Formula; Symmetry; Theory; Voigt–Reuss–Hill shear modulus [GPa]; VRH Young's modulus [GPa]; Second-order elastic constant C11 [GPa]; Second-order elastic constant C12 [GPa]; Second-order elastic constant C13 [GPa]; Second-order elastic constant C33 [GPa]
hexagonal Hf6GaSb2; P-62m; MACE-MPA-0 (machine-learned potential); 52.40; 137.5; 190.2; 98.22; 96.96; 142.7